Simulation summary

PET-MAD-S 1.6 (machine-learned potential) predicts that a neutral Pd-on-Ge antisite in Ca2Pd6Ge3 (space group P31m) (33-atom cell, from the pure elements) has a formation energy of 1.2 eV. GGA-PBEsol predicts that a neutral vacant lanthanum site (VLa) (15-fold site) in monoclinic Mg3La4Co2 (space group P2/m) (36-atom simulation cell, with respect to the elemental phases) has a formation energy of 2.4 eV. DFT-LDA predicts that a neutral vacant indium site (VIn) (next to 3 S and 3 Te) in trigonal In2GeSTe2 (space group P3m1) (24-atom simulation cell, with respect to the elemental phases) (remark: doubtful: it includes the strain energy of another functional's geometry) has a formation energy of 0.7 eV. PET-OMat-S (machine-learned potential) gives a neutral vacant zinc site (VZn) in cubic MgZrRhZn (space group F-43m) (32-atom simulation cell, with respect to the elemental phases) a formation energy of 0.9 eV. r²SCAN predicts that a neutral fluorine interstitial defect (F_i) in tetragonal SrCaCr2O8 (space group I-4m2) (36-atom simulation cell, with respect to the elemental phases) has a formation energy of 0.0 eV. PET-OMat-S (machine-learned potential) gives a neutral Tb vacancy in NaTbS2 (space group R-3m) (28-atom cell, from the pure elements) a formation energy of 9.4 eV. HSE predicts that a neutral vacant thallium site (VTl) in tetragonal RbTlClBr (space group P4/mmm) (32-atom simulation cell, with respect to the elemental phases) (remark: doubtful: it includes the strain energy of another functional's geometry) has a formation energy of 2.6 eV. r2SCAN+rVV10 predicts that a neutral vacant nickel site (VNi) (site 3 of 3) in tetragonal Ni3Zn (space group I4/mmm) (nickel-rich, 32 atoms/cell) (remark: doubtful: it includes the strain energy of another functional's geometry) has a formation energy of 1.6 eV. HSE predicts that a neutral oxygen interstitial defect (O_i) in tetragonal Ba3Ru4Ga4 (space group I-42m) (33-atom simulation cell, with respect to the elemental phases) (remark: doubtful: it includes the strain energy of another functional's geometry) has a formation energy of -2.5 eV. r2SCAN+rVV10 predicts that a neutral vacant barium site (VBa) (12-fold site) in orthorhombic Ba2Ta2O7 (space group Cmcm) (44-atom simulation cell, with respect to the elemental phases) has a formation energy of 10.4 eV. rVV10 gives a neutral W vacancy in Ta2NbWS8 (space group P3m1) (48-atom cell, from the pure elements) a formation energy of 5.3 eV. TM gives a neutral vacant strontium site (VSr) in tetragonal perovskite SrNbO3 (space group I4/mcm) (40-atom simulation cell, with respect to the elemental phases) (remark: doubtful: it includes the strain energy of another functional's geometry) a formation energy of 2.3 eV. PET-OMAD-S (machine-learned potential) predicts that a neutral vacant sulfur site (VS) (site 2 of 4) in monoclinic Bi5S7 (space group C2/m) (sulfur-rich, 36 atoms/cell) has a formation energy of 1.2 eV. GGA-PBEsol gives a neutral vacant carbon site (VC) (site 2 of 2) in monoclinic Hf4Nb2Al3C3 (space group C2/c) (24-atom simulation cell, with respect to the elemental phases) a formation energy of 3.4 eV. GGA-PBEsol gives a neutral Hf-on-Cu antisite in KCuHfS3 (space group Cmcm) (36-atom cell, from the pure elements) a formation energy of 0.5 eV. HSE gives a neutral Ag vacancy in Ag2PO4 (space group I4/mmm) (28-atom cell, from the pure elements) (remark: doubtful: it includes the strain energy of another functional's geometry) a formation energy of 1.3 eV.